DFT results

When Hf₈AlGe₃ (space group #89) is calculated with DFT (PBEsol), the volume is 19.0 Å³ per atom.
We ran optB88-vdW on a sheet of rhombohedral Sb2Se3 (space group R-3m) (1 layer) and found that its E_vac − E_CBM is 5.03 eV. Experiment gives Sb2Se3 (Pnma) an electron affinity of 4.15 eV.
We ran HSE06@PBE on a (100) film of silicon dioxide (thickness ≈ 13 Å) and found that its valence band maximum below the vacuum level is 9.94 eV.
We ran PET-OMat-S (machine-learned potential) on HfNb₂CN₂ (space group #44) and found that its B0 is 270 GPa.
We ran DFT (PBEsol) on PtPdNi₂(1 1 0) (space group #47) (8.7 Å slab) (remark: doubtful: it includes the strain energy of another functional's geometry) and found that its E_surf is 1.95 J/m².
When ordered Ga₀.₆In₀.₄As₀.₂Sb₀.₈ (space group #8) is calculated with PET-OMat-S (machine-learned potential), the formation energy is -0.15 eV per atom.
When Ge₂Bi₂S₂Te₃ (space group #8) is calculated with SevenNet-0 (machine-learned potential), the highest zone-center phonon frequency of the computed cell is 243.0 cm^-1.
When tetragonal zircon bismuth orthovanadate(1 1 0) (10.3 Å slab) is calculated with r2SCAN meta-GGA, the valence band maximum below the vacuum level is 7.91 eV.
When a neutral Ir vacancy (V_Ir) in Li₂IrIn (space group #216) (simulation box of 32 atoms) is calculated with DFT (PBEsol), the near-Fermi-level density of states (DOS, window half-width ≈ 0.4 eV) is 0.348 states/eV per atom.
We ran DFT-LDA on NbV₄Si₃ (space group #140) and found that its computed energy gap is 0.00 eV.
When Mg2CdZnO4 (space group Cm) is calculated with r2SCAN meta-GGA, the computed largest gap near EF is 1.626 eV and the computed HOMO-LUMO gap is 1.626 eV.
We ran PBE+D3(BJ) on Si substituting for N in w-BN (space group P63mc) (1 in 18) (remark: doubtful: it includes the strain energy of another functional's geometry) and found that its substitution energy is 10.91 eV.
We ran BLYP on WTiSi₂(0 1 0) (space group #187) (8.9 Å slab) and found that its work function is 3.57 eV.
When a sheet of In₂GaSe₃ (space group #1) (2 monolayers) is calculated with DFT-LDA, the valence band maximum below the vacuum level is 5.78 eV.
When rock-salt tantalum monocarbide(0 0 1) (8.9 Å slab) is calculated with DFT (PBEsol), the near-Fermi-level density of states (DOS, window half-width ≈ 0.2 eV) is 0.301 states/eV per atom.
We ran DFT-LDA on a sheet of chromium trichloride (space group #153) (2 monolayers) and found that its maximum local spin moment is 2.935 μ_B.
When a (100) film of WIr (t ≈ 11 Å, outermost Ir atoms replaced with Ni) is calculated with DFT (PBEsol), the ⟨dNN⟩ is 2.618 Å, the distance between the outermost atomic planes is 8.618 Å and the nearest-neighbor distance between a substituted site and the rest of the film is 2.572 Å.
When a neutral H interstitial in rock-salt HfN (space group Fm-3m) (32-atom cell, N-rich) is calculated with PET-OMat-S (machine-learned potential), the energy of formation is 1.36 eV.
We ran DFT (PBE) on hcp lutetium(0001) (10.9 Å slab) and found that its ⟨dNN⟩ is 3.370 Å, its film thickness (nucleus to nucleus) is 8.152 Å and its smallest interatomic separation is 3.370 Å.
We ran PET-MAD-S 1.6+D3(BJ) (machine-learned potential) on ZrSi2N4 (space group P21/m) and found that its formation energy is -1.35 eV per atom.
We ran revPBE+D3(BJ) on a sheet of ordered InTe₀.₅Se₀.₂₅S₀.₂₅ (space group #6) (1L) (remark: doubtful: it includes the strain energy of another functional's geometry) and found that its formation energy is -0.29 eV per atom.
When the (11-20) surface of CoCu (space group P-6m2) (7.4 Å film) is calculated with DFT (PBEsol), the E_surf is 2.30 J/m².
When SnGe (space group Pmna) is calculated with DFT (PBEsol), the volume is 28.4 Å³ per atom.
We ran MACE-MPA-0 (machine-learned potential) on potassium iodide(0 0 1) (space group #225) (10.8 Å slab) and found that its E_surf is 0.09 J/m². When it is measured, the surface energy is 0.139 J/m² ((001) face, extrapolated to 0 K, cleavage or contact angle).